We ran r2SCAN+rVV10 on monoclinic Cu1 F7 Hf1(001) (P21, No. 4) and found that its semilocal ionisation energy is 11.29 eV and its semilocal electron affinity is 9.52 eV.

We ran DFT-r2SCAN on the (001) surface plane of tetragonal V2O5 (divanadium pentoxide) (P4/nmm, No. 129) and found that its ionization energy is 7.89 eV.

We ran DFT-r2SCAN on rhombohedral Cs3 Pd2(0001) (R-3, No. 148) and found that its surface energy is 0.13 J/m².

When the (10-1) surface of Sc7IrMo8O32 (C2/m) (on: cation) is calculated with r2SCAN+U, the adsorption energy of CO on a metal or metalloid ion is -2.72 eV, the adsorption energy of H2O on a metal or metalloid ion is -1.52 eV and the adsorption energy of CO on a metal or metalloid ion less that of H2O is -1.19 eV.

We ran DFT-r2SCAN on LiMg2Al2PTe4 (P21/c) and found that its bulk modulus is 31 GPa.

When tetragonal ordered In0.5Ga0.5Sb (I-42d, No. 122) is calculated with DFT-HSE06, the volume is 31.8 Å³ per atom.

When Cs2Ba4Ag2Au21 (R-3m) is calculated with r2SCAN+rVV10, the formation energy is -0.38 eV per atom.

When triclinic Cr7 O32 Pb8 Si1 (P1, No. 1) is calculated with DFT-r2SCAN, the bulk modulus is 33 GPa.

When triclinic Ac1 Li1 Mo6 S2 Se6 (P-1, No. 2) is calculated with DD-RSH-CAM with spin-orbit coupling, the calculated band gap is 1.52 eV.

We ran DFT-r2SCAN on the (101) surface of SrMo4Re2Se8 (P-1) and found that its surface energy is 0.45 J/m².

We ran DFT-r2SCAN on tetragonal Nb4 S4 V1 (I4/m, No. 87) and found that its density is 6.09 g/cm³, its energy above competing phases is 35 meV/atom, its cohesive energy is 5.73 eV/atom and its states at Fermi level is 0.48 per eV per atom.

We ran DFT-PBEsol on Y3AuO6 (Cmmm) and found that its shear modulus is 61 GPa and its Young's modulus is 160 GPa.

We ran the study of doping limits (r2SCAN, against HSE06's band edges) on monoclinic Ag1 Au1 Ga1 In1 O4 (P2/c, No. 13) and found that its n-type doping limit below the conduction-band bottom is -0.08 eV and its p-type doping limit above the valence-band top is -0.91 eV.

We ran r2SCAN, harmonic on cubic As2 Ge1 O7 (Pa-3, No. 205) and found that its lowest optical phonon at Γ (negative if imaginary) by r2SCAN is 64 cm⁻¹, its highest phonon at Γ without the LO shift by r2SCAN is 1038 cm⁻¹, its lowest phonon among the waves that double the cell (negative if imaginary) by r2SCAN is 24 cm⁻¹ and its top of the phonon spectrum by r2SCAN is 1039 cm⁻¹.

When orthorhombic O3 Sb1 Sc1 (Pnma, No. 62) is calculated with DFT-r2SCAN, the shear modulus is 71 GPa and the Young's modulus is 182 GPa.

When monoclinic Cl1 La2 S6 Sr1 Ta1 (P21, No. 4) is calculated with DD-r2SCANH with spin-orbit coupling, the excess of the least direct gap over the band gap by DD-r2SCANH is 0.02 eV.

We ran BEEF-vdW, on RPBE's structures on MnP-type platinum monosilicide(011) (slab: large) and found that its adsorption energy of O by BEEF-vdW is -0.55 eV, its adsorption energy of CO by BEEF-vdW is -0.49 eV and its adsorption energy of O less that of CO by BEEF-vdW is -0.05 eV.

We ran DFT-HSE06 on pyrochlore Pt2In2O7 and found that its calculated band gap is 3.83 eV.

We ran DD-RSH-CAM with spin-orbit coupling on triclinic Ag1 Na1 O16 P6 (P1, No. 1) and found that its calculated excess of the least direct gap over the band gap by DD-RSH-CAM is 0.28 eV.

We ran r2SCAN+rVV10 on trigonal C5 N2 Ti6 (P-3m1, No. 164) and found that its volume is 10.0 Å³ per atom.

We ran DFT-r2SCAN on Hf3TiC4 (Pm-3m) and found that its formation energy is -1.01 eV per atom.

We ran DFT-HSE06 on LiFeO2 (Cmc21) and found that its magnetic moment is 1.25 μB per atom.

We ran r2SCAN+rVV10 on monoclinic Cs1 Sb2 Sn1 Ta3 W4 (C2/m, No. 12) and found that its mean surface energy of the equilibrium shape is 0.49 J/m², its share of the equilibrium shape on its main form of face is 81 %, its flatness of the equilibrium shape is 7.67, its elongation of the equilibrium shape is 1.09 and its sphericity of the equilibrium shape is 0.49.

When Ta3Nb2S2 (I4/mmm) is calculated with DFT-r2SCAN, the calculated band gap is 0.00 eV.